Calculated properties

When Ba2Sr2TiGeS8 (Pm) is calculated with HSE06, the D_calc is 3.620 g cm⁻³, the mean NN distance is 2.468 Å, the unit-cell edge length a is 6.835 Å, the cell length b is 6.786 Å, the c is 8.608 Å and the angle β between the conventional lattice vectors a and c is 108.2 deg.

We ran r2SCAN on Ta5Cr4Co (P4/mmm) and found that its electronic density of states near the Fermi level (within about 0.2 eV) is 0.738 states/eV per atom.